Simulation summary

We ran r2SCAN meta-GGA on amorphous Al$_{0.57}$Si$_{0.36}$Y$_{0.07}$O$_{1.68}$ (remark: a learned potential made the glass) and found that its static dielectric constant is 7.23.

We ran r2SCAN meta-GGA on amorphous silicon zirconium oxynitride (Zr/(Si+Zr) = 0.5, N/(N+O) = 0.25) (remark: a learned potential made the glass) and found that its static dielectric constant is 13.2.

We ran r2SCAN meta-GGA on amorphous aluminum silicon hafnium oxynitride (Si/(Al+Si+Hf) = 0.28, Hf/(Al+Si+Hf) = 0.23, N/(N+O) = 0.43) (remark: a learned potential made the glass) and found that its static dielectric constant is 12.8.

When amorphous Hf$_{0.58}$Al$_{0.24}$Sr$_{0.18}$O$_{1.7}$ is calculated with r2SCAN meta-GGA (remark: a learned potential made the glass), the static dielectric constant is 14.8.

We ran r2SCAN meta-GGA on amorphous Mg$_{0.38}$Al$_{0.31}$Si$_{0.31}$O$_{1.47}$ (remark: a learned potential made the glass) and found that its static dielectric constant is 7.87.

When amorphous Hf$_{0.58}$Si$_{0.25}$Al$_{0.11}$Ti$_{0.06}$O$_{1.94}$ is calculated with r2SCAN meta-GGA (remark: a learned potential made the glass), the static dielectric constant is 12.0.

When amorphous Hf$_{0.17}$Te$_{0.83}$O$_{x}$ is calculated with r2SCAN meta-GGA (remark: a learned potential made the glass), the static dielectric constant is 21.1.

We ran r2SCAN meta-GGA on amorphous Zn39Hf27In22Zr12 oxide (remark: a learned potential made the glass) and found that its static dielectric constant is 17.8.